DFT results

1. alpha-quartz SiO2 (P3221), P on Si's site next to interstitial H, charge +1, spin 1/2, about C1 symmetry, nucleus: Si with 4 O at 1.59 to 1.68 Å, 2.83 Å from the atom with the most spin: HSE (remark: this charge is never the stable one; the isotropic part lacks core polarization) smallest-magnitude principal value of the ²⁹Si hyperfine tensor 1.61 MHz, middle principal silicon-29 HFC value by magnitude 3.65 MHz, ²⁹Si A-tensor eigenvalue of greatest magnitude 3.88 MHz
2. In_Co defect 3.8 Å beneath the Si-terminated (111) surface of CoSi2: rev-vdW-DF2 (remark: metastable, as a structure with a displaced host atom lies lower) height of In relative to the top atomic plane of the clean surface -3.53 Å, displacement Δr of In from its nominal lattice site 0.25 Å, minimum In–Si interatomic distance 2.61 Å, net Bader charge of In -0.14 e, largest host-lattice atomic displacement u_max 0.64 Å
3. InGaZnO4 in a low-density amorphous state at 5.53 g/cm³, O atom (bonded to 3 In; 3.44 Å from the defect) at interstitial H (charge -1; as a hydroxyl; nearest metals Ga at 2.4 Å, In at 2.8 Å, In at 2.8 Å, Ga at 2.9 Å and Zn at 2.9 Å): r²SCAN (remark: such values missed their lab check; a learned potential made the glass; it may ionize in a larger cell; metals trap two of the electrons, and in HSE06 such forms are almost never as stable as charge +1; includes a lasting rearrangement of the glass) ¹⁷O C_Q 4.82 MHz, asymmetry parameter of the nuclear quadrupole interaction 0.56
4. the reaction CHCHCCH2O* + O* → CHCHCCHO* + OH* on Ru(10-15): r2SCAN+rVV10//rev-vdW-DF2 (remark: the same calculation in rev-vdW-DF2 missed its lab check) E_a relative to separately adsorbed reactants 1.78 eV
5. p(2×2) asymmetric-dimer reconstruction of clean Ge(100), C atom (bonded to 2 C and O) of intact adsorbed acetylacetone (enol), coverage = 0.78/nm2: r2SCAN on r2SCAN+rVV10 geometries ground-state q_Bader(C) 0.42 e
6. β-Si3N4(0001) with 6.0 OH and 6.0 NH per nm², reaction O-[C4H12NSi]* + MoO2Cl2 → O-MoOCl2(O[C4H12NSi])* at a full inhibitor layer of bis(dimethylamino)dimethylsilane (bound by SiMe2(NMe2)2 + H* → SiC4H12N* + C2H7N; 2.0 per nm²), less one molecule per cell,, 1.50 nm² cell, gas at 10 Pa: transition-state theory on HSE06-D3(BJ)//r2SCAN+rVV10 (remark: not checked against measurements; the product can fall back, so it assumes a further step that takes 1 s; the slab has a lower form; with estimated vibrations) log10 of the net turnover frequency in s⁻¹ at 250 °C, neglecting competing reactions -15.1, log10 of the net turnover frequency in s⁻¹ at 400 °C, neglecting competing reactions -11.8, log10 of the net turnover frequency in s⁻¹ at 550 °C, neglecting competing reactions -10.2
7. amorphous HfO2 with 6.7 OH per nm², reaction APTES → Si(OEt)2(C3H8N)* + OEt* (with further changes of bonds; APTES = (3-aminopropyl)triethoxysilane), 1.19 nm² cell, gas at 10 Pa: transition-state theory on HSE06-D3(BJ)//r2SCAN+rVV10 (remark: r2SCAN+rVV10 missed its lab check on sticking probabilities; a lower path may exist; one patch of a glass that a learned potential made) log10 of the first-order rate constant for reaction of the adsorbed species, in s⁻¹, at 250 °C 1.2
8. hafnium zirconate (Pc), lanthanum incorporated on the zirconium sublattice (LaZr), polar orthorhombic phase, Hf and Zr in alternate (001) planes, charge +1, spin 1, about C1 symmetry: r2SCAN on HSE06 geometries (remark: a lower, rearranged state exists; the defect's images may have set the spin's place) sum of Hf atomic spin populations -0.02 electrons, sum of La atomic spin populations 0.04 electrons, sum of O atomic spin populations 2.02 electrons, sum of Zr atomic spin populations -0.05 electrons
9. 4-layer stack of InSe in AbbA BccB CaaC AbbA stacking, stacking listed bottom to top, anions in uppercase: optB86b-vdW (remark: not checked against measurements) ΔV (electrostatic potential averaged over atomic sites, layer 2 − layer 1, counted from the bottom) 11.8 mV, ΔV (electrostatic potential averaged over atomic sites, layer 3 − layer 2, counted from the bottom) -6.5 mV, ΔV (electrostatic potential averaged over atomic sites, layer 4 − layer 3, counted from the bottom) -27.0 mV
10. the gas-phase dissociative electron attachment e⁻ + Hf(MeCp)2(OMe) → Hf(MeCp)2⁻ + OCH3: r2SCAN-D4//ωB97X-D3(BJ) (remark: not checked against measurements) thermochemical onset at 0 K 4.56 eV
11. single ruthenium adatom on Mo(110) whose surface layer is a quarter Ta: transition-state theory on PBEsol with r2SCAN+rVV10's prefactor (remark: not checked against measurements; the added element's arrangement is assumed) jump rate per path along the easiest diffusion direction at 25 °C 0.00082 s⁻¹, jump rate per path along the easiest diffusion direction at 100 °C 1.0 s⁻¹, jump rate per path along the easiest diffusion direction at 250 °C 3300 s⁻¹, jump rate per path along the easiest diffusion direction at 400 °C 300000 s⁻¹
12. aqueous-phase hydrolysis of the Ge-O linkage by water in the Ge(OH)3-OGe(OH)3 cluster representing GeO2, microsolvated by 3 additional waters, in pure water, associative channel: LC-ωPBE-D3(BJ)/SMD//B3LYP-D4 (remark: this method missed its lab check) free energy of activation ΔG_act (25 °C, max. rise from reactants or any prior minimum) 52.1 kJ/mol, log10 k (Eyring, per bond, k in s⁻¹, 25 °C, pure water) 3.7
13. tetragonal P42/nmc ZrO2 with Cr substituting 6.25% of the cation sites and charge-compensating vacancies on 1.56% of the O sites, zero stress, one Zr30Cr2O63 special quasirandom structure (SQS): r²SCAN (remark: the same calculation in r2SCAN+rVV10 missed its lab check) mean static dielectric constant at fixed strain 60.9, minimum principal value of the static relative permittivity tensor at fixed strain 18.9, intermediate principal static dielectric constant at constant strain 77.3, largest principal low-frequency dielectric constant, clamped (fixed strain) 86.5
14. hydroxylated α-Al2O3(0001) (15.3 bridging OH/nm²), Hf atom (in H2HfO2; bonded to 2 O, and to 3 O of the surface) of the adsorbed product of the step O-H* + O-Hf(OH)3* → (O)2Hf(OH)2* + H2O (earlier: HfCl4 binds at O-H and loses Cl as HCl, then H2O replaces the grafted group's Cl with OH, releasing HCl (three times)), coverage = 0.73/nm2: r2SCAN ΔSCF on r2SCAN+rVV10 geometries (remark: its lab check passed, but had no case like this; its calibration, in a metal, may not carry over; the product may have lower forms; less sure for a transition metal in a compound) Hf 4f7/2 core-level binding energy (CLBE, from the surface's pre-adsorption vacuum level, aligned to one measured peak) 20.16 eV
15. indium(III) arsenide (F-43m), Mn_In at the (110) APB, translated along the interface relative to the ideal geometry, total charge -1: r²SCAN magnetic moment of Mn at the site nearest the fault plane 4.40 Bohr magnetons, magnetic moment of Mn far from the fault 4.42 Bohr magnetons
16. phosphorus-doped oxide (PSG) with 1 P per 8 Si (Si32P4O74 cell), one Ar atom: rev-vdW-DF2 on r2SCAN+rVV10 geometries (remark: not checked against measurements; the glass is a bond-switching model) ΔE_sol (free gas → lowest-energy site, negative if exothermic, median over 5 cells) -0.21 eV
17. In-Ga-Zn oxide (amorphous, 4:1:1 metal atomic ratio), hydroxyl's O at interstitial H (charge +1): r2SCAN with half a core hole (remark: such values missed their lab check; a learned potential made the glass; some sites aren't minima in HSE06; some sites include a lasting rearrangement of the glass) spectral centroid E_c of the O K-edge absorption over 528–548 eV at 1 eV broadening, calibrated using the measured ZnO peak and averaged over the 5 sites with 2 In + 1 Zn coordination 539.96 eV, mean O K-edge centroid energy for O bonded to 3 In (5 sites, 528–548 eV window, 1 eV broadening, calibrated against the experimental ZnO peak) 539.89 eV, O K-edge onset shift relative to the same atom without the defect, averaged over 16 sites 2.01 eV, chemical shift of the O K absorption edge onset relative to the same atom with no defect (bottom of the range over 16 sites) 1.11 eV, O K-edge XANES onset shift vs. the same atom without the defect (max of 16 sites) 2.50 eV, 1σ spread in the O K-edge onset shift across 16 sites 0.41 eV
18. dissociative (e,2e) reaction of gas-phase AlCl(NCO) leading to neutral Al(NCO) and the Cl⁺ ion: CCSD(T)//ωB97X-D3(BJ) (remark: not checked against measurements) thermochemical onset at 0 K 15.91 eV
19. In-Ga-Zn oxide (amorphous, 2:1:1 metal atomic ratio), O atom (bonded to 2 In, 1 Ga and 1 Zn at 1.90 to 2.25 Å), quenched structure 6, no defects: LAK on r2SCAN geometries (remark: such values missed their lab check; a learned potential made the glass) ¹⁷O C_Q -2.58 MHz
20. HF adsorbed at 2.1 nm⁻² on hydroxylated bixbyite Y2O3(111) bearing 3.1 bridge-bonded OH per nm², surface area of 1.94 nm² per cell: r2SCAN+rVV10 average Bader charge, before surface modification, on surface Y atoms that receive 1 added F 2.21 e, q_Y from Bader analysis, averaged over surface Y with 1 bonded added F, after modification 2.24 e, d_bb(Y–O), mean over intact back bonds, before modification, surface Y bonded to 1 added F 2.303 Å, mean Y–O back-bond length after modification, intact back bonds of surface Y bonded to 1 added F 2.341 Å
21. the gas-phase dissociative ionization e⁻ + SnF(OH) → SnF + OH⁺ + 2 e⁻: CCSD(T)//ωB97X-D3(BJ) (remark: not checked against measurements) thermochemical onset at 0 K 17.09 eV
22. gaseous GaMe2(nPr)⁺, doublet, cation of: dimethyl(propyl)gallium: ωB97X-D3(BJ) minimum Ga–C distance between central atom and ligand 1.926 Å, longest center-to-ligand Ga–C distance 2.304 Å, smallest carbon–gallium–carbon angle 103 degrees, largest ∠C–Ga–C 154 degrees
23. hfac* + NH3* → Hhfac* + NH2* on Rh(211), Hhfac: hexafluoroacetylacetone (enol), hfac: hexafluoroacetylacetonate: harmonic transition-state theory on optB88-vdW//rev-vdW-DF2 (remark: the same calculation in rev-vdW-DF2 missed its lab check on barriers; a lower minimum lies just before the saddle) log10(k_f/s⁻¹) at 200 °C, per site at unit coverages 2.8, log10(k_f/s⁻¹) at 300 °C, per site at unit coverages 4.3, log10(k_f/s⁻¹) at 400 °C, per site at unit coverages 5.3
24. In-Ga-Zn oxide (amorphous, 1:3:2 metal atomic ratio), Ga atom (bonded to 5 O; 3.64 Å from the defect) at an O vacancy (charge 0; the missing O was bonded to 3 Ga; nearest metals Ga at 1.4 Å, Ga at 1.6 Å, Ga at 3.3 Å, Zn at 3.3 Å and Zn at 3.3 Å): r²SCAN (remark: not checked against measurements; a learned potential made the glass; with the core hole its sign may differ) Ga 1s XPS binding energy shift (initial-state approximation) referenced to the mean of all Ga sites in the defect-free film -0.08 eV, defect-induced initial-state shift in the Ga 1s binding energy of the same atom -0.04 eV